DFT results

formula & space group & functional & C44 [GPa] & Poisson's ratio νH in the Hill approximation & longitudinal wave velocity of the polycrystalline aggregate [km s⁻¹] & vt (polycrystal) [km s⁻¹] & elastic-constant Debye temperature TD [K] \\
\hline
Ti₄MoCo₃ & P4/mmm & PET-OMat-S (machine-learned potential) & 47.60 & 0.353 & 5.763 & 2.746 & 382.9 \\